1. Sc8CuIn3 in P6_3mc, hexagonal: r²SCAN single-crystal elastic constant C11 131 GPa, single-crystal elastic constant C12 57.2 GPa, single-crystal elastic constant C13 37.7 GPa, single-crystal elastic constant C33 124 GPa, single-crystal elastic constant C44 45.9 GPa
2. C6H5O7PSSn2 in P-1, triclinic: r²SCAN+rVV10 single-crystal elastic constant C24 -4.1 GPa, single-crystal elastic constant C25 -7.4 GPa, single-crystal elastic constant C26 -5.0 GPa, single-crystal elastic constant C34 -21.2 GPa, single-crystal elastic constant C35 -28.2 GPa, single-crystal elastic constant C36 3.5 GPa